Simulation summary

Crystal & Space group & Theory & Result \\
\hline
Sr$_4$MgZn & P4/mmm & DFT (r2SCAN) & shortest Sr–Zn distance 3.41 Å; shortest Sr–Mg distance 3.59 Å \\
CsLuZnS$_3$ & Cmcm & r2SCAN+rVV10 & shortest Zn–S distance 2.29 Å; shortest Lu–S distance 2.69 Å; shortest Cs–S distance 3.49 Å \\
HfVCAs & P-3m1 & DFT (r2SCAN) & average Bader charge of Hf 1.77 e; average Bader charge of V 1.36 e; average Bader charge of C -1.98 e; average Bader charge of As -1.15 e \\
SrMg$_{14}$CoO$_{16}$ & Pmmm & r2SCAN+U shifted to the HSE06 gap & a-axis refractive index at 589 nm 1.76; refractive index n$_b$ at 589 nm 1.75; refractive index along the c axis at 589 nm 1.74 \\